| formula | space group | case | functional | result |
|---|---|---|---|---|
| RuSrGe₃ | I4mm, #107 | substitutional Cu impurity at the Ru site (Cu_Ru), 1 out of 5 | HSE06 | DOS within ~0.4 eV of EF 0.376 states/eV per atom |
| In₆Au₄Ba | P6̄m2, #187 | neutral Au vacancy (V_Au) (8-fold site), 33 atoms per supercell | HSE06 | DOS within ~0.4 eV of EF 0.332 states/eV per atom |
| EuRu2As2 | - | (101) film, about 8 Å thick, with Sb for the outermost As | PBEsol+U | net magnetic moment μ 1.42 Bohr magnetons per atom |
| Os₃YB₂ | P6/mmm, #191 | neutral Y vacancy (V_Y), 36 atoms per supercell | HSE06 | DOS within ~0.4 eV of EF 0.532 states/eV per atom |
| Ca2LaAu2 | P4/mbm | (100) surface, 11.8 Å film | r2SCAN | work function 2.95 eV |
| AlPtFeHf | F4̄3m, #216 | (110)-oriented surface, d_slab = 10.9 Å | MACE-MPA-0 (machine-learned potential) | γ_surf 1.62 J m⁻² |
| ScIn2AlN4 | I-4 | - | PBEsol | bulk modulus K 153 GPa |
| zirconium monogermanide | Cmcm, #63 | (010)-oriented surface, d_slab = 15.1 Å | r2SCAN+SOC | work function 3.40 eV |
| Al₈Fe₅ | I4̄3m, #217 | substitutional Ru impurity at the Fe site (Ru_Fe) (13-fold site), 1 out of 10 | PBEsol | substitutional energy -0.44 eV |
| V4Rh | C2/m | (010) surface, 6.2 Å film | SevenNet-l3i5 (machine-learned potential) | γ_surf 2.23 J m⁻² |
| CuAg₃ | R3̄m, #166 | (112̄0)-oriented surface, d_slab = 7.0 Å | vdW-DF-cx | DOS within ~0.2 eV of EF 0.274 states/eV per atom |
| SnAg₅Se₆ | C2/m, #12 | (010)-oriented surface, d_slab = 11.6 Å | PET-OMat-S (machine-learned potential) | γ_surf 0.36 J m⁻² |
| Au₂ZrHfGe₄ | P4mm, #99 | substitutional Al impurity at the Ge site (Al_Ge) (next to 4 Au and 4 Hf), 1 out of 16 | vdW-DF3-opt1 | DOS within ~0.4 eV of EF 0.429 states/eV per atom |
| Ni₂Se₃ | R3̄c, #167 | (101̄1)-oriented surface, d_slab = 7.5 Å | HSE06 | work function 5.48 eV |
| SnIrS₄ | C2/m, #12 | - | r2SCAN+D3(BJ) | average layer-to-layer distance 5.395 Å |
| Cu₃Ag₂Co₂ | Cm, #8 | substitutional Pd impurity at the Ag site (Pd_Ag) (next to 4 Ag, 5 Co and 3 Cu), 1 out of 10 | PBEsol | substitutional energy -0.63 eV |
| Zr₄Hf₂Sc | R3̄m, #166 | - | r2SCAN | lattice parameter a 3.231 Å; unit-cell edge length c 54.21 Å; mass per unit volume 7.793 g/cm3; mean nearest-neighbor separation 3.148 Å; minimum atomic pair distance r_min 3.134 Å |
| CaRuBi2O8 | P2/m | neutral Ca-on-Bi antisite, 24-atom cell | PBEsol | DOS within ~0.4 eV of EF 0.358 states/eV per atom |
| AgNiCo₂ | P4mm, #99 | (110)-oriented surface, d_slab = 7.3 Å | MACE-MPA-0 (machine-learned potential) | γ_surf 1.63 J m⁻² |
| CoZrScSi₂ | C2/m, #12 | (001)-oriented surface, d_slab = 8.2 Å | r2SCAN | work function 3.40 eV |
| GaCoTaLi | F4̄3m, #216 | substitutional Nb impurity at the Ta site (Nb_Ta), 1 out of 8 | HSE06 | calculated width of the largest electronic gap close to EF 1.550 eV; calculated HOMO-LUMO gap 1.550 eV |
| Nb₃TiCN₃ | R3m, #160 | (112̄0)-oriented surface, d_slab = 6.2 Å | HSE06 | DOS within ~0.2 eV of EF 0.273 states/eV per atom |
| MoWS₄ | Amm2, #38 | substitutional vanadium impurity at the W site, 25% V doping | r2SCAN+D3(BJ) | lattice parameter a 3.184 Å; unit cell dimension b 12.27 Å; unit-cell edge length c 5.495 Å; average distance from the dopant site to its 6 nearest neighbors 2.349 Å; relative variation of the volume per atom -1.702 % |
| Zn₃Cd₂MgTe₆ | Cm, #8 | neutral Zn vacancy (V_Zn) (site 3 of 3), 36 atoms per supercell | HSE06 | calculated width of the largest electronic gap close to EF 1.920 eV; calculated HOMO-LUMO gap 0.000 eV |